## slab model of the orthorhombic Pca21 HfO$_2$ (111) surface (free-standing, 5 cation layers), polar axis c, with 1 × (O replaced by 2 Cl) on each face per 45 Å² cell
one-shot HSE06 on r2SCAN+rVV10 orbitals and geometries results
remark: not checked against measurements; the k-mesh can miss a band edge
ionisation energy (polarization's positive face): 6.62 eV
ionisation energy (polarization's negative face): 8.66 eV
electron affinity (polarization's positive face): 2.52 eV
electron affinity (polarization's negative face): 4.57 eV
calculated band gap (counting any surface states): 4.09 eV